1. monoclinic Al1 B2 Bi1 O6 (space group C2), shear strain of +3.38% between the [100] and [010] directions: PBE0@PBE calculated smallest direct gap 6.694 eV
2. CsKTeSe (space group P3m1): WC calculated smallest direct gap 0.892 eV
3. trigonal Ag1 F6 K1 Pt1 (space group P312), (0001)-plane biaxial strain: -2%: GLLB-SC calculated smallest direct gap 4.054 eV
4. cubic As1 Rh1 Th1 (space group F-43m), at the lattice parameters of ThRhSb: TASK calculated smallest direct gap 0.475 eV
5. triclinic Al1 F1 S1 (space group P-1): HSE06+D3(BJ) calculated smallest direct gap 5.147 eV
6. orthorhombic ordered K2LiAl0.5Ga0.5P2 (space group I222), at 2 gigapascals: DFT-r2SCAN calculated smallest direct gap 2.365 eV
7. 3C-SiC (space group F-43m), ε_biax = +2% in the (111) plane, all other strains zero: GLLB-SC calculated smallest direct gap 5.401 eV; vs measured: unstrained SiC (3C, F-43m): smallest direct gap = 6.0 eV (298 K)
8. monoclinic Se4 Te1 Zr1 (space group C2/m), (100)-plane biaxial strain: -1.5%: evGW0@r2SCAN calculated smallest direct gap 1.082 eV
9. baddeleyite-type TiO2 (space group P2_1/c), [010] axis strained uniaxially by +3%: DFT-HSE06 calculated smallest direct gap 3.929 eV, hole mass (harmonic mean over directions) 0.993 m_e, energy relative to the unstrained cell 7.891 meV/atom, uniaxial stress, positive in tension 9.004 GPa; vs measured: unstrained TiO2 (anatase, I41/amd): smallest direct gap = 3.5 eV, hole mass = 0.8 m_e (298 K)
10. BeZn4Se5 (space group I-4), on the lattice of BeCd4Se5: DD-r2SCANH calculated smallest direct gap 2.180 eV
11. trigonal Ac2 Cl2 Se1 Te1 (space group P-3m1): DFT-r2SCAN calculated smallest direct gap 1.381 eV
12. triclinic C20H14F4O4 (space group P-1), at 2 gigapascals: DD-r2SCANH calculated smallest direct gap 4.713 eV